DFT results

[r²SCAN+U] Co2F7K (space group I4/mmm, No. 139): density ρ = 3.98 g/cm³, energy relative to competing phases = 60 meV atom⁻¹
[r²SCAN+rVV10] As5Br21Pd3 (space group P-1, No. 2): density ρ = 4.38 g/cm³, energy relative to competing phases = 18 meV atom⁻¹, atomization energy per atom = 2.50 eV per atom
[r²SCAN] HfNb4BC4 (space group R-3m): density ρ = 8.66 g/cm³, energy relative to competing phases = 59 meV atom⁻¹, atomization energy per atom = 7.61 eV per atom, Fermi-level density of states = 0.31 per eV per atom
[r²SCAN] C4IrSc3 (space group Immm, No. 71): density ρ = 6.69 g/cm³, atomization energy per atom = 6.83 eV per atom, Fermi-level density of states = 0.28 per eV per atom